{"compound": "H at an O vacancy near the interface of SiO₂ with Si-strained Si₀.₇₅Ge₀.₂₅(110)", "system": "distance from interface 1 into the amorphous SiO₂: 0.3 Å", "method": "DFT-r2SCAN", "remark": "one site in one model; not checked against measurements", "H passivation (binding) energy vs. interstitial H at 5.2 Å depth in amorphous SiO₂, EF − EV = 0 in Si₀.₇₅Ge₀.₂₅, positive if bound [eV]": 0.58, "H binding energy (positive if bound) relative to interstitial H 5.2 Å into amorphous SiO₂, Fermi level at mid-gap of Si₀.₇₅Ge₀.₂₅ [eV]": 0.72, "H binding energy (positive if bound) relative to interstitial H 5.2 Å into amorphous SiO₂, Fermi level at the CBM of Si₀.₇₅Ge₀.₂₅ [eV]": 1.00}